DFT results

We ran r2SCAN meta-GGA on RuZnZr<sub>2</sub> (space group P4/mmm) and found that its average volume of zirconium atoms by Bader partitioning is 14.6 Å3, its average volume of ruthenium atoms by Bader partitioning is 22.7 Å3 and its average volume of zinc atoms by Bader partitioning is 19.5 Å3. When AlGeMg (space group Pnma) is calculated with r2SCAN meta-GGA, the average volume of magnesium atoms by Bader partitioning is 6.8 Å3, the average volume of aluminum atoms by Bader partitioning is 13.2 Å3 and the average volume of germanium atoms by Bader partitioning is 35.1 Å3. When BiO<sub>2</sub> (space group Pmc2<sub>1</sub>) is calculated with r2SCAN meta-GGA, the average volume of bismuth atoms by Bader partitioning is 17.2 Å3 and the average volume of oxygen atoms by Bader partitioning is 16.0 Å3. When O<sub>6</sub>Pb<sub>2</sub>TiZr (space group Pm) is calculated with r2SCAN meta-GGA, the average volume of lead atoms by Bader partitioning is 20.5 Å3, the average volume of zirconium atoms by Bader partitioning is 10.1 Å3, the average volume of titanium atoms by Bader partitioning is 7.2 Å3 and the average volume of oxygen atoms by Bader partitioning is 13.2 Å3. We ran r²SCAN+rVV10 on Ag<sub>2</sub>CaI<sub>6</sub>Sr (space group R-3) and found that its average volume of silver atoms by Bader partitioning is 27.5 Å3, its average volume of strontium atoms by Bader partitioning is 20.4 Å3, its average volume of calcium atoms by Bader partitioning is 14.5 Å3 and its average volume of iodine atoms by Bader partitioning is 51.0 Å3. We ran r2SCAN meta-GGA on FeNb<sub>3</sub>Ta<sub>2</sub> (space group Cmmm) and found that its average volume of tantalum atoms by Bader partitioning is 17.8 Å3, its average volume of niobium atoms by Bader partitioning is 16.6 Å3 and its average volume of iron atoms by Bader partitioning is 15.7 Å3. When C<sub>13</sub>H<sub>24</sub>N<sub>2</sub>O (space group P2/c) is calculated with r²SCAN+rVV10, the average volume of carbon atoms by Bader partitioning is 7.7 Å3, the average volume of hydrogen atoms by Bader partitioning is 6.4 Å3, the average volume of oxygen atoms by Bader partitioning is 15.2 Å3 and the average volume of nitrogen atoms by Bader partitioning is 13.3 Å3. We ran r²SCAN+U on YNiPuO6 (space group P-31c) and found that its average volume of yttrium atoms by Bader partitioning is 12.8 Å3, its average volume of nickel atoms by Bader partitioning is 8.7 Å3, its average volume of plutonium atoms by Bader partitioning is 12.8 Å3 and its average volume of oxygen atoms by Bader partitioning is 13.8 Å3. We ran r2SCAN meta-GGA on CeB2C (space group R-3m) and found that its average volume of cerium atoms by Bader partitioning is 18.0 Å3, its average volume of boron atoms by Bader partitioning is 7.9 Å3 and its average volume of carbon atoms by Bader partitioning is 13.8 Å3. We ran r²SCAN+rVV10 on C<sub>5</sub>H<sub>6</sub>N<sub>4</sub>O (space group P2<sub>1</sub>) and found that its average volume of carbon atoms by Bader partitioning is 8.1 Å3, its average volume of hydrogen atoms by Bader partitioning is 4.1 Å3, its average volume of oxygen atoms by Bader partitioning is 14.2 Å3 and its average volume of nitrogen atoms by Bader partitioning is 14.7 Å3. We ran r2SCAN meta-GGA on Ba<sub>4</sub>Bi<sub>3</sub>O<sub>12</sub>Y (space group Im-3m) and found that its average volume of barium atoms by Bader partitioning is 24.3 Å3, its average volume of yttrium atoms by Bader partitioning is 11.7 Å3, its average volume of bismuth atoms by Bader partitioning is 13.4 Å3 and its average volume of oxygen atoms by Bader partitioning is 14.8 Å3. We ran r2SCAN meta-GGA on Nd2Ru2O7 (space group Fd-3m) and found that its average volume of neodymium atoms by Bader partitioning is 15.7 Å3, its average volume of ruthenium atoms by Bader partitioning is 11.3 Å3 and its average volume of oxygen atoms by Bader partitioning is 12.3 Å3. We ran r²SCAN+U on CoNiO<sub>12</sub>P<sub>4</sub> (space group C2/c) and found that its average volume of nickel atoms by Bader partitioning is 8.7 Å3, its average volume of cobalt atoms by Bader partitioning is 9.3 Å3, its average volume of phosphorus atoms by Bader partitioning is 2.8 Å3 and its average volume of oxygen atoms by Bader partitioning is 15.1 Å3. When SeSn<sub>3</sub> (space group Pmm2) is calculated with r²SCAN+rVV10, the average volume of tin atoms by Bader partitioning is 26.5 Å3 and the average volume of selenium atoms by Bader partitioning is 29.6 Å3. We ran r²SCAN+rVV10 on C28H12F4N4O2S2 (space group P-1) and found that its average volume of carbon atoms by Bader partitioning is 9.0 Å3, its average volume of hydrogen atoms by Bader partitioning is 6.3 Å3, its average volume of oxygen atoms by Bader partitioning is 14.3 Å3, its average volume of nitrogen atoms by Bader partitioning is 22.4 Å3, its average volume of sulfur atoms by Bader partitioning is 24.1 Å3 and its average volume of fluorine atoms by Bader partitioning is 14.4 Å3. We ran r²SCAN+rVV10 on Rb2TiBr6 (space group Fm-3m) and found that its average volume of rubidium atoms by Bader partitioning is 28.0 Å3, its average volume of titanium atoms by Bader partitioning is 9.0 Å3 and its average volume of bromine atoms by Bader partitioning is 35.9 Å3. We ran r2SCAN meta-GGA on H<sub>2</sub>O<sub>10</sub>S<sub>2</sub>U (space group P2<sub>1</sub>/c) and found that its average volume of uranium atoms by Bader partitioning is 14.8 Å3, its average volume of hydrogen atoms by Bader partitioning is 1.6 Å3, its average volume of sulfur atoms by Bader partitioning is 3.5 Å3 and its average volume of oxygen atoms by Bader partitioning is 16.9 Å3. When Zr2ZnB2 (space group Cmmm) is calculated with r2SCAN meta-GGA, the average volume of zirconium atoms by Bader partitioning is 13.6 Å3, the average volume of zinc atoms by Bader partitioning is 18.7 Å3 and the average volume of boron atoms by Bader partitioning is 11.0 Å3. When Si<sub>3</sub>Y<sub>2</sub>Zn<sub>2</sub> (space group Cmcm) is calculated with r2SCAN meta-GGA, the average volume of yttrium atoms by Bader partitioning is 15.6 Å3, the average volume of zinc atoms by Bader partitioning is 15.8 Å3 and the average volume of silicon atoms by Bader partitioning is 21.6 Å3. We ran r²SCAN+rVV10 on C<sub>10</sub>H<sub>8</sub>Cl<sub>2</sub>O<sub>4</sub> (space group P-1) and found that its average volume of carbon atoms by Bader partitioning is 8.6 Å3, its average volume of hydrogen atoms by Bader partitioning is 6.1 Å3, its average volume of oxygen atoms by Bader partitioning is 15.7 Å3 and its average volume of chlorine atoms by Bader partitioning is 28.2 Å3. When wolframite-type MgMoO<sub>4</sub> is calculated with r2SCAN meta-GGA, the average volume of magnesium atoms by Bader partitioning is 4.8 Å3, the average volume of molybdenum atoms by Bader partitioning is 8.6 Å3 and the average volume of oxygen atoms by Bader partitioning is 13.0 Å3. We ran r²SCAN+U on Co<sub>4</sub>MgO<sub>36</sub>P<sub>12</sub> (space group P1) and found that its average volume of magnesium atoms by Bader partitioning is 4.7 Å3, its average volume of cobalt atoms by Bader partitioning is 8.4 Å3, its average volume of phosphorus atoms by Bader partitioning is 2.8 Å3 and its average volume of oxygen atoms by Bader partitioning is 15.0 Å3. We ran r2SCAN meta-GGA on Ir<sub>2</sub>Pt<sub>3</sub>Ti<sub>4</sub> (space group C2/m) and found that its average volume of titanium atoms by Bader partitioning is 9.3 Å3, its average volume of iridium atoms by Bader partitioning is 20.0 Å3 and its average volume of platinum atoms by Bader partitioning is 19.7 Å3. We ran r2SCAN meta-GGA on AlIr<sub>4</sub>MgSc<sub>2</sub> (space group P4/mmm) and found that its average volume of scandium atoms by Bader partitioning is 8.9 Å3, its average volume of magnesium atoms by Bader partitioning is 4.9 Å3, its average volume of iridium atoms by Bader partitioning is 23.6 Å3 and its average volume of aluminum atoms by Bader partitioning is 5.3 Å3. We ran r²SCAN+rVV10 on Sc<sub>3</sub>SeTe<sub>3</sub> (space group I4<sub>1</sub>32) and found that its average volume of scandium atoms by Bader partitioning is 11.7 Å3, its average volume of tellurium atoms by Bader partitioning is 39.3 Å3 and its average volume of selenium atoms by Bader partitioning is 31.0 Å3. When AgCu(NH<sub>3</sub>)<sub>4</sub>(SCN)<sub>3</sub> (space group C2/m) is calculated with r²SCAN+rVV10, the average volume of silver atoms by Bader partitioning is 22.5 Å3, the average volume of copper atoms by Bader partitioning is 10.4 Å3, the average volume of carbon atoms by Bader partitioning is 10.4 Å3, the average volume of nitrogen atoms by Bader partitioning is 16.7 Å3, the average volume of hydrogen atoms by Bader partitioning is 3.3 Å3 and the average volume of sulfur atoms by Bader partitioning is 27.7 Å3. We ran r²SCAN+rVV10 on Rb2AuSb (space group Cmcm) and found that its average volume of rubidium atoms by Bader partitioning is 30.9 Å3, its average volume of gold atoms by Bader partitioning is 36.8 Å3 and its average volume of antimony atoms by Bader partitioning is 47.6 Å3. When thortveitite-type In2Ge2O7 (space group C2/m) is calculated with r2SCAN meta-GGA, the average volume of indium atoms by Bader partitioning is 12.4 Å3, the average volume of germanium atoms by Bader partitioning is 7.3 Å3 and the average volume of oxygen atoms by Bader partitioning is 14.8 Å3. When B<sub>4</sub>NbV (space group Immm) is calculated with r2SCAN meta-GGA, the average volume of niobium atoms by Bader partitioning is 10.9 Å3, the average volume of vanadium atoms by Bader partitioning is 8.6 Å3 and the average volume of boron atoms by Bader partitioning is 8.0 Å3. When CsI<sub>4</sub>MgRb (space group P2<sub>1</sub>/m) is calculated with r²SCAN+rVV10, the average volume of cesium atoms by Bader partitioning is 41.9 Å3, the average volume of rubidium atoms by Bader partitioning is 30.7 Å3, the average volume of magnesium atoms by Bader partitioning is 6.9 Å3 and the average volume of iodine atoms by Bader partitioning is 59.2 Å3. We ran r2SCAN meta-GGA on AuPt<sub>2</sub> (space group P-3m1) and found that its average volume of platinum atoms by Bader partitioning is 16.0 Å3 and its average volume of gold atoms by Bader partitioning is 15.9 Å3. We ran r2SCAN meta-GGA on ZrCu9 (space group C2/m) and found that its average volume of zirconium atoms by Bader partitioning is 13.1 Å3 and its average volume of copper atoms by Bader partitioning is 12.5 Å3.